Calculated properties

a regular Si-Si bond near the SiO$_2$/Si(001) interface with an N atom added (0.2 Å into the amorphous SiO2 from interface 2) was studied in TASK (remark: one site in one model; shallow levels aren't counted; the defect moves or rebonds away from this site; its rebonding leaves an atom further out short of a bond), where its stable charge state at the Si VBM equals 1 e and its equilibrium charge state at E$_F$ = E$_C$ in Si equals -1 e.

The Re$_{W}$ defect in 2H-tungsten diselenide (net spin 0 μB at charge +1 and 1 μB at charge 0) was studied in HSE06, where its ΔQ (+1/0) equals 3.36 amu^½ Å and its max. atomic displacement, +1/0 equals 0.17 Å.

Within HSE06 (partly with r²SCAN force constants) + T-matrix and Boltzmann transport, Br on Si's site in diamond cubic Si (Fd-3m) (charge +2, 1 unpaired electron, no free-carrier scattering) (remark: the same calculation in r2SCAN missed its lab check on dopants that give free carriers; leaves out scattering by the defect's spin or reorientation; from a small supercell, whose images affect the defect strongly; rough, as an atom is too loosely held to be harmonic) is found to have a concentration of defects at which the phonon thermal conductivity at 300 K falls by 10% of 1.6e+18 per cm³ and a concentration of defects at which the phonon thermal conductivity at 300 K falls by 50% of 3.6e+19 per cm³.

An O atom (bonded to C and Si) of intact adsorbed SiPh(OMe)3 on adsorbate-free Mo (110) facet (coverage 0.65 per nm²) was studied in r²SCAN ΔSCF on r²SCAN+rVV10 geometries (remark: its lab check passed, but had no case like this; the hole is probably overscreened in this small cell; a charge-transfer final state, so the main line may lie higher), where its binding energy of the O 1s photoemission line (zero at the Fermi level, calibrated using one measured line) equals 533.21 eV.

Within PBEsol on r²SCAN geometries, Pd diffusion via vacancies in RhSi (rhodium silicide) (Pnma) (on Rh's site, paired with a vacancy of Rh, axes b < a < c) (remark: the same calculation in r2SCAN missed its lab check; an upper bound) is found to have a Q at fixed vacancy concentration of 2.87 eV.

Within r²SCAN+rVV10, a single Ir adatom on bare ZrN(100) (remark: the program warned about an electronic state) is found to have a closest N separation at the energetically most favourable adsorption site of 2.02 Å, a z$_{ad}$ − z$_{top}$(clean) at the lowest-energy site of 1.72 Å, a Bader charge in the ground-state adsorption site of -1.02 e and an absolute Hirshfeld spin moment of the adatom at its most stable site of 0.93 Bohr magnetons.

A Va$_{As}$-Zn$_{Ga}$ pair in GaAs (gallium arsenide) (net spin 1 μB at charge +1 and 0 μB at charge 0, in a metastable form at charge 0) was studied in r²SCAN (remark: one charge is never the lowest (negative U); one charge would lose its carrier to a band; from an extrapolated curve; such values missed their lab check), where its Franck–Condon relaxation energy in charge state +1 after a vertical transition from charge state 0 equals 0.58 eV.

Within HSE06, a Sr$_{Hf}$-F$_{O}$ pair in ordered Hf$_{0.5}$Zr$_{0.5}$O$_2$ (Pc) (polar orthorhombic phase, Hf and Zr in alternate (001) planes, charge 0, spin 1/2, on the O site with 2 Hf and 1 Zr at a mean 2.11 Å, about C1 symmetry, nucleus: Hf with 7 O at 2.01 to 2.25 Å, 2.19 Å from the atom with the most spin) (remark: this charge is never the stable one; the defect's images may have set the spin's place; the isotropic part lacks core polarization) is found to have a ¹⁷⁷Hf HFC principal value A$_{ii}$ (lowest in magnitude) of -22.7 MHz, an intermediate-magnitude principal value of the ¹⁷⁷Hf hyperfine tensor of -24.1 MHz and a hafnium-177 hyperfine interaction tensor eigenvalue farthest from zero of -25.7 MHz.

A Cu$_{i}$-Ba$_{Hf}$ pair in monoclinic hafnium oxide (P2$_1$/c) (charge -1, atom: Ba with 7 O at 2.36 to 2.62 Å and 1 Cu at 3.00 Å, part of the defect) was studied in r²SCAN ΔSCF (remark: such values missed their lab check, which had only other elements), where its Ba 3d BE shift referenced to the barium-on-hafnium defect with charge -2 equals 0.30 eV, its initial-state Ba 3d binding-energy shift with respect to the Ba_Hf defect with charge -2 equals 0.34 eV and its final-state component of the Ba 3d CLS (vs. Ba_Hf with q = -2) equals -0.04 eV.

Within HSE06 on r²SCAN geometries, an H atom (neighbours In at 1.86 Å (which has 5 O), In at 1.91 Å (4 O); nearest O at 2.37 and 2.58 Å) at an O vacancy holding one H (charge +1; as H on metal; the missing O was bonded to 3 In and 1 Ga; nearest metals In at 2.0 Å, In at 2.1 Å, Ga at 2.1 Å, In at 2.7 Å and Ga at 3.7 Å) in amorphous InGaO_x (In/Ga = 3/1) (remark: such values missed their lab check, which had only other elements; a learned potential made the glass) is found to have a quadrupolar coupling C_Q(²H) of 0.040 MHz and an EFG asymmetry parameter η of 0.73.

gaseous CF3CN (name: trifluoroacetonitrile) was studied in G0W0@ωB97X-D3(BJ)//ωB97X-D3(BJ), where its IE of occupied level 1, numbered from the top with degenerate levels merged equals 14.3 eV, its IE of occupied level 2, numbered from the top with degenerate levels merged equals 14.7 eV, its IE of occupied level 3, numbered from the top with degenerate levels merged equals 16.5 eV, its IE of occupied level 4, numbered from the top with degenerate levels merged equals 16.8 eV, its IE of occupied level 5, numbered from the top with degenerate levels merged equals 17.1 eV and its IE of occupied level 6, numbered from the top with degenerate levels merged equals 18.1 eV.

Within BEEF-vdW on rev-vdW-DF2 geometries, an ordered monolayer of the phosphonic acid C18H39O3P (R-PO(OH)2 → RPO3* + H2, R = octadecyl) on bare Ta(110) (remark: this kind of calculation missed its lab check) is found to have a grafting density σ with minimum energy per molecule (σ = 3.72, 4.35 or 5.21) of 3.72 molecules/nm².

An O atom (in CH5O3Si; bonded to H and O; accepting an H bond from O, donating an H bond to O) of the adsorbed product of the step O-SiH2Me* + O3 → O-SiHMe(OOOH)* (earlier: SiH3Me binds at O-H and loses H as H2) on hydroxylated α-cristobalite SiO$_2$(101) (single silanols, 4.9 OH/nm²) (coverage 0.61 per nm²) was studied in PBEsol ΔSCF on r²SCAN+rVV10 geometries (remark: its lab check passed, but had no case like this; the product may have lower forms; less sure, as electrons probably drifted into a level that the hole pulls down), where its E$_B$(O 1s) (adsorbate-free surface E$_{vac}$ = 0, calibrated to one experimental line) equals 539.40 eV and its O 1s binding energy shift relative to the substrate peak equals 1.45 eV.

The reaction GaCl3(NMe3)2* + 3 H* (on O) → Ga vacancy holding 3 H + GaCl3(NMe3)2(g) at a top Ga atom (originally bonded to 3 O) on bare β-Ga2O3(010) (1.37 nm² cell) was studied in rev-vdW-DF2//r²SCAN+rVV10 (remark: not checked against measurements; a state may be metastable; the surface is metastable, as it has a lower form), where its energy to desorb the etch product equals 1.95 eV.

Within PBEsol on rescaled r²SCAN geometries, Br migration by the interstitial mechanism in RuAl (Pm-3m) (remark: not checked against measurements; the small cell strains the interstitial, raising its energy; the small cell strains the saddle, raising its energy) is found to have a migration barrier for 3D diffusion without ZPE correction of 1.03 eV and an activation energy for three-dimensional migration including r2SCAN zero-point energy of 1.01 eV.

The etch step (*Ge)2(*GeH)Ge(SH) + HCl(g) → (*Ge)2GeCl(SH) + *GeH2 (HCl breaking the Ge-Ge dimer bond) on Ge(100)-(2×1):H,SH in which every dimer carries one SH and one H and every SH sits on the same side of the row (at a site where one Ge atom starts bonded to S at 2.26, Ge at 2.45, Ge at 2.46, Ge at 2.50 Å, 1.28 nm² cell) was studied in r²SCAN+rVV10, where its zero-point energy contribution to the activation energy from the adsorbed state equals -0.09 eV, its zero-point energy correction to the transition-state energy, relative to the separated reactants equals -0.04 eV, its zero-point vibrational energy correction to the adsorption energy before reaction equals 0.05 eV and its zero-point energy correction to the reaction energy, from separated reactants to product equals 0.06 eV.